B on Si's site next to C on Si's site in β-Si3N4 [P63/m] (charge +1, Cs symmetry, atom: the defect's B, with 4 N as neighbours) was studied in r2SCAN (remark: further local modes may be missing), where its largest wavenumber from the one-atom partial Hessian (rest of the lattice frozen) equals 748 1/cm, its Einstein-oscillator wavenumber ν̃_E for one atom vibrating along its second-stiffest axis in an otherwise rigid lattice equals 743 1/cm and its Einstein wavenumber along the softest principal axis (all other atoms fixed) equals 627 1/cm.

N on O's site next to Si on Al's site in α-Al2O3 [R-3c] (charge 0, C1 symmetry, atom: the defect's N, with 1 Si and 3 Al as neighbours) was studied in r2SCAN, where its largest wavenumber from the one-atom partial Hessian (rest of the lattice frozen) equals 879 1/cm, its Einstein-oscillator wavenumber ν̃_E for one atom vibrating along its second-stiffest axis in an otherwise rigid lattice equals 740 1/cm and its Einstein wavenumber along the softest principal axis (all other atoms fixed) equals 563 1/cm.

Within r2SCAN, an interstitial N atom paired with an interstitial N atom in monoclinic hafnium oxide (charge +4, Ci symmetry, atom: the other of the defect's two N, with 2 O, 1 N and 4 Hf as neighbours) is found to have a largest wavenumber from the one-atom partial Hessian (rest of the lattice frozen) of 858 1/cm, an Einstein-oscillator wavenumber ν̃_E for one atom vibrating along its second-stiffest axis in an otherwise rigid lattice of 750 1/cm and an Einstein wavenumber along the softest principal axis (all other atoms fixed) of 684 1/cm.

A vacancy of O next to interstitial H in rutile TiO2 [P42/mnm] (charge +1, C2v symmetry, atom: the defect's H, with 3 Ti and 1 O as neighbours) was studied in r2SCAN (remark: the perfect host has unstable modes in r2SCAN; the H fills the vacancy), where its largest wavenumber from the one-atom partial Hessian (rest of the lattice frozen) equals 1137 1/cm, its Einstein-oscillator wavenumber ν̃_E for one atom vibrating along its second-stiffest axis in an otherwise rigid lattice equals 976 1/cm and its Einstein wavenumber along the softest principal axis (all other atoms fixed) equals 785 1/cm.

Within HSE06 at r²SCAN's lattice, N on O's site in InGaZnO4 [P2/m] (Ga and Zn ordered in rows, charge 0, Cs symmetry, atom: the defect's N, with 2 Ga and 1 Zn as neighbours) is found to have a largest wavenumber from the one-atom partial Hessian (rest of the lattice frozen) of 641 1/cm.

Within r2SCAN, an interstitial H atom paired with an interstitial N atom in diamond cubic silicon (charge 0, C1 symmetry, atom: the defect's H, with 1 N as neighbours) (remark: the structure may be metastable in r2SCAN) is found to have a largest wavenumber from the one-atom partial Hessian (rest of the lattice frozen) of 3272 1/cm, an Einstein-oscillator wavenumber ν̃_E for one atom vibrating along its second-stiffest axis in an otherwise rigid lattice of 1220 1/cm and an Einstein wavenumber along the softest principal axis (all other atoms fixed) of 281 1/cm.

Mg replacing Si in α-quartz silica [P3₂21] (charge -2, C2 symmetry, atom: the defect's Mg, with 4 O as neighbours) was studied in r2SCAN, where its largest wavenumber from the one-atom partial Hessian (rest of the lattice frozen) equals 467 1/cm, its Einstein-oscillator wavenumber ν̃_E for one atom vibrating along its second-stiffest axis in an otherwise rigid lattice equals 442 1/cm and its Einstein wavenumber along the softest principal axis (all other atoms fixed) equals 438 1/cm.

Within r2SCAN, an interstitial H atom paired with the O self-interstitial in HZO (HfZrO₄) [Pc] (polar orthorhombic phase, Hf and Zr in alternate (001) planes, charge -1, at a 3-fold site of O, C1 symmetry, atom: the defect's H, with 1 O and 2 Zr as neighbours) (remark: further local modes may be missing) is found to have a largest wavenumber from the one-atom partial Hessian (rest of the lattice frozen) of 3179 1/cm, an Einstein-oscillator wavenumber ν̃_E for one atom vibrating along its second-stiffest axis in an otherwise rigid lattice of 1077 1/cm and an Einstein wavenumber along the softest principal axis (all other atoms fixed) of 880 1/cm.

Interstitial N in 4H-SiC [P63mc] (4H polytype, charge 0, Cs symmetry, atom: the defect's N, with 1 C and 2 Si as neighbours) was studied in r2SCAN, where its largest wavenumber from the one-atom partial Hessian (rest of the lattice frozen) equals 993 1/cm, its Einstein-oscillator wavenumber ν̃_E for one atom vibrating along its second-stiffest axis in an otherwise rigid lattice equals 931 1/cm and its Einstein wavenumber along the softest principal axis (all other atoms fixed) equals 327 1/cm.

La on Zr's site next to interstitial H in monoclinic ZrO2 [P21/c] (charge -2, C1 symmetry, atom: the defect's H, with 2 Zr, 4 O and 1 La as neighbours) was studied in r2SCAN, where its largest wavenumber from the one-atom partial Hessian (rest of the lattice frozen) equals 1289 1/cm, its Einstein-oscillator wavenumber ν̃_E for one atom vibrating along its second-stiffest axis in an otherwise rigid lattice equals 1193 1/cm and its Einstein wavenumber along the softest principal axis (all other atoms fixed) equals 896 1/cm.

Within r2SCAN, C replacing O paired with C replacing O in monoclinic gallium oxide (charge +2, at a 3-fold site of O, C1 symmetry, atom: one of the defect's two C, with 1 C and 3 Ga as neighbours) is found to have a largest wavenumber from the one-atom partial Hessian (rest of the lattice frozen) of 1361 1/cm, an Einstein-oscillator wavenumber ν̃_E for one atom vibrating along its second-stiffest axis in an otherwise rigid lattice of 511 1/cm and an Einstein wavenumber along the softest principal axis (all other atoms fixed) of 347 1/cm.

Within r2SCAN, interstitial H next to interstitial O in bixbyite In2O3 [Ia-3] (charge -1, C3 symmetry, atom: the defect's H, with 1 O as neighbours) is found to have a largest wavenumber from the one-atom partial Hessian (rest of the lattice frozen) of 3586 1/cm, an Einstein-oscillator wavenumber ν̃_E for one atom vibrating along its second-stiffest axis in an otherwise rigid lattice of 874 1/cm and an Einstein wavenumber along the softest principal axis (all other atoms fixed) of 860 1/cm.

Al replacing Si in sinoite (disilicon dinitride oxide) (charge -1, C1 symmetry, atom: the defect's Al, with 1 O and 3 N as neighbours) was studied in r2SCAN, where its largest wavenumber from the one-atom partial Hessian (rest of the lattice frozen) equals 571 1/cm, its Einstein-oscillator wavenumber ν̃_E for one atom vibrating along its second-stiffest axis in an otherwise rigid lattice equals 523 1/cm and its Einstein wavenumber along the softest principal axis (all other atoms fixed) equals 503 1/cm.

Within r2SCAN, Mg replacing Sc paired with N replacing O in cubic scandium oxide [Ia-3] (charge +2, C1 symmetry, atom: the defect's N, with 1 O, 1 Mg and 2 Sc as neighbours) is found to have a largest wavenumber from the one-atom partial Hessian (rest of the lattice frozen) of 1039 1/cm, an Einstein-oscillator wavenumber ν̃_E for one atom vibrating along its second-stiffest axis in an otherwise rigid lattice of 317 1/cm and an Einstein wavenumber along the softest principal axis (all other atoms fixed) of 212 1/cm.

O replacing As paired with an interstitial H atom in zinc blende aluminum arsenide [F-43m] (charge 0, Cs symmetry, atom: the defect's O, with 3 Al and 1 H as neighbours) was studied in r2SCAN (remark: further local modes may be missing), where its largest wavenumber from the one-atom partial Hessian (rest of the lattice frozen) equals 492 1/cm, its Einstein-oscillator wavenumber ν̃_E for one atom vibrating along its second-stiffest axis in an otherwise rigid lattice equals 425 1/cm and its Einstein wavenumber along the softest principal axis (all other atoms fixed) equals 308 1/cm.

Within r2SCAN, B replacing Be paired with a Be-site vacancy in wurtzite beryllium oxide [P6₃mc] (charge +1, C1 symmetry, atom: the defect's B, with 4 O as neighbours) is found to have a largest wavenumber from the one-atom partial Hessian (rest of the lattice frozen) of 943 1/cm, an Einstein-oscillator wavenumber ν̃_E for one atom vibrating along its second-stiffest axis in an otherwise rigid lattice of 791 1/cm and an Einstein wavenumber along the softest principal axis (all other atoms fixed) of 758 1/cm.

A Si-on-Hf antisite in hafnium silicate (HfSiO₄) [I4₁/amd] (charge -1, C1 symmetry, atom: the defect's Si, with 3 O as neighbours) was studied in r2SCAN, where its largest wavenumber from the one-atom partial Hessian (rest of the lattice frozen) equals 458 1/cm, its Einstein-oscillator wavenumber ν̃_E for one atom vibrating along its second-stiffest axis in an otherwise rigid lattice equals 407 1/cm and its Einstein wavenumber along the softest principal axis (all other atoms fixed) equals 368 1/cm.

Be replacing Al paired with C replacing N in wurtzite aluminum nitride [P6₃mc] (charge 0, C3v symmetry, atom: the defect's C, with 3 Al as neighbours) was studied in PBEsol at r²SCAN's lattice, where its largest wavenumber from the one-atom partial Hessian (rest of the lattice frozen) equals 711 1/cm.

Within r2SCAN, P replacing Si paired with a Zr-site vacancy in zircon (ZrSiO₄) (charge -3, C2v symmetry, atom: the defect's P, with 4 O as neighbours) is found to have a largest wavenumber from the one-atom partial Hessian (rest of the lattice frozen) of 832 1/cm, an Einstein-oscillator wavenumber ν̃_E for one atom vibrating along its second-stiffest axis in an otherwise rigid lattice of 751 1/cm and an Einstein wavenumber along the softest principal axis (all other atoms fixed) of 636 1/cm.

An interstitial H atom in zincite (zinc oxide) (charge +1, C3v symmetry, atom: the defect's H, with 1 O as neighbours) was studied in r2SCAN, where its largest wavenumber from the one-atom partial Hessian (rest of the lattice frozen) equals 3591 1/cm, its Einstein-oscillator wavenumber ν̃_E for one atom vibrating along its second-stiffest axis in an otherwise rigid lattice equals 580 1/cm and its Einstein wavenumber along the softest principal axis (all other atoms fixed) equals 573 1/cm.

A B-site vacancy paired with an interstitial H atom in boron nitride (BN) [F-43m] (charge 0, C3v symmetry, atom: the defect's H, with 1 N as neighbours) was studied in r2SCAN, where its largest wavenumber from the one-atom partial Hessian (rest of the lattice frozen) equals 3195 1/cm, its Einstein-oscillator wavenumber ν̃_E for one atom vibrating along its second-stiffest axis in an otherwise rigid lattice equals 1201 1/cm and its Einstein wavenumber along the softest principal axis (all other atoms fixed) equals 1183 1/cm.

Within r2SCAN, interstitial H in zinc-blende GaAs [F-43m] (charge +1, C3v symmetry, atom: the defect's H, with 1 As and 1 Ga as neighbours) is found to have a largest wavenumber from the one-atom partial Hessian (rest of the lattice frozen) of 2097 1/cm, an Einstein-oscillator wavenumber ν̃_E for one atom vibrating along its second-stiffest axis in an otherwise rigid lattice of 345 1/cm and an Einstein wavenumber along the softest principal axis (all other atoms fixed) of 345 1/cm.

N on Ge's site next to S on Ge's site in diamond-cubic Ge [Fd-3m] (at the measured lattice, charge +1, C3v symmetry, atom: the defect's S, with 3 Ge as neighbours) was studied in r2SCAN, where its largest wavenumber from the one-atom partial Hessian (rest of the lattice frozen) equals 253 1/cm, its Einstein-oscillator wavenumber ν̃_E for one atom vibrating along its second-stiffest axis in an otherwise rigid lattice equals 253 1/cm and its Einstein wavenumber along the softest principal axis (all other atoms fixed) equals 197 1/cm.